DFT results

crystal	symmetry	case	theory	density of states within about 0.4 eV of the Fermi energy [states/eV per atom]
Mg8Pd2Ag4SnSi	C2/m	at 9 GPa	DFT-PBEsol	0.271
YAuZn	Pnma	-	HSE12s+SOC	0.520